First-principles data

Compound, Space group, Case, Theory, Remark, Defect formation energy [eV]
monoclinic Fe₃PtNi₈, "P2/m, no. 10", "neutral Pt(Ni) (site 5 of 5), 24-atom supercell, referenced to the pure elements", DFT-r2SCAN, doubtful: it includes the strain energy of another functional's geometry, 0.16
tetragonal Y₂Sc₄Ge₃O₂, "I4/mmm, no. 139", "neutral Hᵢ, 33-atom supercell, referenced to the pure elements", DFT-HSE06, doubtful: it includes the strain energy of another functional's geometry, -0.55
monoclinic Ga₃Al₅PAs₇, "Pm, no. 6", "neutral V(Al) (site 2 of 5), 32-atom supercell, referenced to the pure elements", PET-MAD-S 1.6 (machine-learned potential), -, 4.60
tetragonal PdIn₂, "I4/mcm, no. 140", "neutral Nᵢ, In-rich limit, 24-atom supercell", optB88-vdW, doubtful: it includes the strain energy of another functional's geometry, 1.04
trigonal AuCuInSn₃, "P3m1, no. 156", "neutral V(Cu) (next to 2 In and 6 Sn), 36-atom supercell, referenced to the pure elements", BEEF-vdW, doubtful: it includes the strain energy of another functional's geometry, -0.10
rhombohedral Bi₂Sb₂Te₃, "R-3m, no. 166", "neutral Te(Sb), 28-atom supercell, referenced to the pure elements", DFT-HSE06, doubtful: it includes the strain energy of another functional's geometry, 1.16
cubic BaSrHgSn, "F-43m, no. 216", "neutral V(Hg), 32-atom supercell, referenced to the pure elements", DFT-r2SCAN, -, 0.68
La5P4Sb, C2/m, "neutral La vacancy (next to 5 P and 1 Sb), 30-atom cell, from the pure elements", DFT-PBEsol, -, 6.71
trigonal Mg₃La₃Ir₂Au, "P31m, no. 157", "neutral V(La), 27-atom supercell, referenced to the pure elements", DFT-HSE06, doubtful: it includes the strain energy of another functional's geometry, 2.97
rhombohedral K₂H₆SnO₆, "R-3, no. 148", "neutral V(Sn), 60-atom supercell, referenced to the pure elements", WC, doubtful: it includes the strain energy of another functional's geometry, 7.42
Sc6Ir5Pt, Cmmm, "neutral Sc-on-Ir antisite (site 3 of 3), 36-atom cell, from the pure elements", r2SCAN+D3(BJ)+SOC, -, 2.38
Cs2LiYI6, Fm-3m, "neutral Cs vacancy, 40-atom cell, from the pure elements", DFT-r2SCAN, -, 4.73
orthorhombic K₂LiSb, "Cmcm, no. 63", "neutral Li(Sb), 32-atom supercell, referenced to the pure elements", r2SCAN+rVV10, doubtful, 3.78
monoclinic Sr₃Pd₈Au, "C2/m, no. 12", "neutral V(Sr) (16-fold site), 36-atom supercell, referenced to the pure elements", DFT-HSE06, doubtful: it includes the strain energy of another functional's geometry, 3.14
K3CaHP2O8, C2/m, "neutral He interstitial, 30-atom cell, from the pure elements", DFT-HSE06, -, 0.33
rhombohedral Ag₄Al₃, "R3, no. 146", "neutral Hᵢ, Ag-rich limit, 28-atom supercell", r2SCAN+SOC, doubtful: it includes the strain energy of another functional's geometry, 0.82
orthorhombic WMoSSe₃, "Pmm2, no. 25", "neutral Mo(Se) (site 2 of 3), 48-atom supercell, referenced to the pure elements", r2SCAN+rVV10, -, 4.77
MgScTiS4, Imma, "neutral Mg vacancy, 28-atom cell, from the pure elements", r2SCAN+D3(BJ), doubtful: it includes the strain energy of another functional's geometry, 2.52
tetragonal Fr₂AsCl₅, "I4mm, no. 107", "neutral V(Cl) (site 2 of 2), 32-atom supercell, referenced to the pure elements", r2SCAN+rVV10, doubtful: it includes the strain energy of another functional's geometry, 2.80
rhombohedral La₈Bi₄SbTe₃, "R-3m, no. 166", "neutral V(La) (next to 3 Bi and 3 Te), 32-atom supercell, referenced to the pure elements", MACE-MPA-0 (machine-learned potential), -, 2.48
triclinic AuCu₅Sn₄, "P1, no. 1", "neutral V(Sn) (site 2 of 4), 30-atom supercell, referenced to the pure elements", DFT-HSE06, doubtful: it includes the strain energy of another functional's geometry, -0.16
trigonal Pt₅Se₉Te, "P3m1, no. 156", "neutral V(Se) (site 2 of 9), 60-atom supercell, referenced to the pure elements", PET-MAD-S 1.6 (machine-learned potential), doubtful: it includes the strain energy of another functional's geometry, 2.24
tetragonal Sr₂Au₃AgGa₄, "P-4m2, no. 115", "neutral V(Au) (5-fold site), 30-atom supercell, referenced to the pure elements", PET-OMAD-S (machine-learned potential), -, 1.61
monoclinic Ba₂SiSe₅, "Cm, no. 8", "neutral V(Si), 32-atom supercell, referenced to the pure elements", DFT-HSE06, "doubtful: the cell, or its vacuum, may be too small for this result", 3.52
CrAg7, Fm-3m, "neutral Ag vacancy (next to 12 Ag), 32-atom cell, Cr-rich", r2SCAN+rVV10, doubtful: it includes the strain energy of another functional's geometry, 1.20
tetragonal Ga₄N₃P, "I-42m, no. 121", "neutral V(P), 32-atom supercell, referenced to the pure elements", DFT-HSE06, doubtful: it includes the strain energy of another functional's geometry, 3.21
tetragonal Ca₂CoPtN, "P4/mmm, no. 123", "neutral V(Co), 30-atom supercell, referenced to the pure elements", DFT-r2SCAN, "doubtful: the cells may be in different spin or electronic states, so their differences needn't come from the stated change", 0.71
rhombohedral Ta₂Nb₂MoSe₁₀, "R3m, no. 160", "neutral V(Se) (site 2 of 10), 45-atom supercell, referenced to the pure elements", r2SCAN+D3(BJ), -, 2.55
Zn7S6Se, R3m, "neutral S vacancy (site 3 of 6), 42-atom cell, from the pure elements", DFT-r2SCAN, -, 4.14
monoclinic Mg₃Hf₂TiN₆, "C2/m, no. 12", "neutral Mg(Hf), 36-atom supercell, referenced to the pure elements", MACE-MPA-0+D3(BJ) (machine-learned potential), -, 3.82
SrMgPt2Sn, I-4m2, "neutral Mg-on-Pt antisite, 25-atom cell, from the pure elements", PET-OMat-S (machine-learned potential), -, 1.80
rhombohedral Zr₃N, "R-3c, no. 167", "neutral Bᵢ, N-rich limit, 32-atom supercell", r2SCAN+rVV10, -, -0.65